Calculated properties

DFT-PBE predicts that a V_{H}⁰ center in CaGaGeH [P3m1, #156] (36-atom cell) has a calculated gap between filled and empty levels of 0.000 eV.

DFT (LDA) predicts that a V_{Sb}⁰ center in a sheet of BiSbSe₂Te (20-atom cell) (remark: doubtful) has a work function of 5.73 eV.

PET-OMat-S (machine-learned potential) gives the (010) surface of Ni3Al2Sb2 [Cm] (7.9 Å film) a surface energy of 1.11 J/m2.

PW91 gives an In_{Ge} center in GeSnO₄ [Cmmm, #65] (1 in 4) (remark: doubtful: it includes the strain energy of another functional's geometry) a substitution energy of 1.38 eV.